First-principles data

We ran r²SCAN on a neutral missing S atom in Pd3Tl2S2 (R-3m) and found that its change of the net moment by a vacancy is 0.00 μB.
When ordered GaTe0.5Se0.5 (R3m) is calculated with r2SCAN+rVV10, the formation energy is -0.51 eV/atom.
We ran r2SCANh on Mg2InPN4 (Pmn2_1) and found that its net magnetic moment is 0.00 μB/atom.
When Sc8Se3S4 (C2/m) is calculated with r2SCAN+rVV10 (remark: 66% if the elements aren't told apart), the share of the equilibrium shape on its main form of face is 33 %.
We ran r2SCAN+rVV10, against HSE06's band edges on a H interstitial defect in Pb2SbI (R-3m) and found that its formation energy of interstitial H⁺ at the valence-band top is 1.93 eV.
When SrLaAgS3 (C2/m) is calculated with evGW0 from r2SCAN, the least direct gap by evGW0 is 2.48 eV.
We ran r²SCAN on the (511) TaGa2 surface (Cmmm) and found that its work function is 4.48 eV.
We ran r2SCAN+rVV10 on the (101) surface of LiSc3O4 (I4/mmm) and found that its surface energy is 1.70 J/m2.